[PET-OMAD-S (machine-learned potential)] AlB2-type LuB2 (P6/mmm, hexagonal): bulk modulus = 178 GPa